First-principles data

ScMn6Si6 [P6/mmm] was studied in DFT (r2SCAN), where its mean Bader charge (Sc) equals 1.58 e, its mean Bader charge (Mn) equals 0.14 e and its mean Bader charge (Si) equals -0.40 e. Within DFT (r2SCAN), Fe13Ge3 [Pm-3m] is found to have a mean Bader charge (Fe) of 0.09 e and a mean Bader charge (Ge) of -0.40 e. Within DFT (r2SCAN), La6Co2Ru [C2/m] is found to have a mean Bader charge (La) of 0.81 e, a mean Bader charge (Co) of -1.56 e and a mean Bader charge (Ru) of -1.75 e. La2Cu5Zn [Cmcm] was studied in DFT (r2SCAN), where its mean Bader charge (La) equals 1.42 e, its mean Bader charge (Cu) equals -0.45 e and its mean Bader charge (Zn) equals -0.61 e. Within r2SCAN+U, Ca2NiMnO6 [P312] is found to have a mean Bader charge (Ca) of 1.63 e, a mean Bader charge (Ni) of 1.49 e, a mean Bader charge (Mn) of 1.96 e and a mean Bader charge (O) of -1.12 e. Ni12Al3Sb [P4/mmm] was studied in DFT (r2SCAN), where its mean Bader charge (Ni) equals -0.54 e, its mean Bader charge (Al) equals 2.02 e and its mean Bader charge (Sb) equals 0.37 e. K2Na(O2)4 [P-1] was studied in DFT (r2SCAN), where its mean Bader charge (K) equals 0.90 e, its mean Bader charge (Na) equals 0.90 e and its mean Bader charge (O) equals -0.34 e. TiRuO4 [Cmmm] was studied in DFT (r2SCAN), where its mean Bader charge (Ti) equals 2.36 e, its mean Bader charge (Ru) equals 1.94 e and its mean Bader charge (O) equals -1.08 e. BaSrAuIn [Amm2] was studied in DFT (r2SCAN), where its mean Bader charge (Ba) equals 1.16 e, its mean Bader charge (Sr) equals 1.30 e, its mean Bader charge (Au) equals -1.48 e and its mean Bader charge (In) equals -0.98 e. Within r2SCAN+U, Ba4SrFe5O15 [P4/mmm] is found to have a mean Bader charge (Ba) of 1.58 e, a mean Bader charge (Sr) of 1.64 e, a mean Bader charge (Fe) of 1.94 e and a mean Bader charge (O) of -1.18 e. Within r2SCAN+U, Li2Cu2O(SO4)2 [P4_2/m] is found to have a mean Bader charge (Li) of 0.92 e, a mean Bader charge (Cu) of 1.26 e, a mean Bader charge (S) of 4.11 e and a mean Bader charge (O) of -1.40 e. Y2CuGaGe2 [Pmm2] was studied in DFT (r2SCAN), where its mean Bader charge (Y) equals 1.69 e, its mean Bader charge (Cu) equals -0.63 e, its mean Bader charge (Ga) equals -0.58 e and its mean Bader charge (Ge) equals -1.08 e. Within r2SCAN+rVV10, HgIn2HfBr6 [P1] is found to have a mean Bader charge (Hg) of 0.03 e, a mean Bader charge (In) of 0.72 e, a mean Bader charge (Hf) of 2.30 e and a mean Bader charge (Br) of -0.63 e. Within DFT (r2SCAN), CrCoRh2 [I4/mmm] is found to have a mean Bader charge (Cr) of 0.93 e, a mean Bader charge (Co) of 0.27 e and a mean Bader charge (Rh) of -0.60 e. Ag3Au12Al [P4/mmm] was studied in DFT (r2SCAN), where its mean Bader charge (Ag) equals 0.29 e, its mean Bader charge (Au) equals -0.22 e and its mean Bader charge (Al) equals 1.72 e. Within DFT (r2SCAN), YScCuAg [P4mm] is found to have a mean Bader charge (Y) of 1.52 e, a mean Bader charge (Sc) of 1.51 e, a mean Bader charge (Cu) of -1.56 e and a mean Bader charge (Ag) of -1.47 e. Within r2SCAN+rVV10, La2IBr5 [Pm] is found to have a mean Bader charge (La) of 2.00 e, a mean Bader charge (I) of -0.59 e and a mean Bader charge (Br) of -0.68 e. Within DFT (r2SCAN), Nd3B2N4 [Immm] is found to have a mean Bader charge (Nd) of 1.88 e, a mean Bader charge (B) of 1.28 e and a mean Bader charge (N) of -2.05 e. Ca5Cu2Zn [I4/mcm] was studied in DFT (r2SCAN), where its mean Bader charge (Ca) equals 1.22 e, its mean Bader charge (Cu) equals -1.73 e and its mean Bader charge (Zn) equals -2.63 e. Within r2SCAN+U, Tl2GaCrF6 [Pmmn] is found to have a mean Bader charge (Tl) of 0.86 e, a mean Bader charge (Ga) of 0.93 e, a mean Bader charge (Cr) of 2.03 e and a mean Bader charge (F) of -0.78 e. Within DFT (r2SCAN), AgCoIO6 [C2] is found to have a mean Bader charge (Ag) of 1.10 e, a mean Bader charge (Co) of 1.56 e, a mean Bader charge (I) of 3.49 e and a mean Bader charge (O) of -1.02 e. Au2Al2Sn [P6_3/mmc] was studied in DFT (r2SCAN), where its mean Bader charge (Au) equals -2.18 e, its mean Bader charge (Al) equals 1.87 e and its mean Bader charge (Sn) equals 0.61 e. Ca2ZnGe3 [Pmm2] was studied in DFT (r2SCAN), where its mean Bader charge (Ca) equals 1.39 e, its mean Bader charge (Zn) equals -0.22 e and its mean Bader charge (Ge) equals -0.85 e. Within DFT (r2SCAN), Y3Ag4Si4 [Immm] is found to have a mean Bader charge (Y) of 1.70 e, a mean Bader charge (Ag) of -0.50 e and a mean Bader charge (Si) of -0.77 e.